compound	space group	functional	result
CuO2Pd	Pmna	r2SCAN	bulk modulus B0 174 GPa
Zr3Au2Al	P4/mmm	r2SCAN	modulus of elasticity in shear 44.5 GPa; elastic modulus 120 GPa; Poisson coefficient 0.34; crystal density 9.94 g/cc; bulk modulus −V(∂P/∂V) 126 GPa; A^U 1.9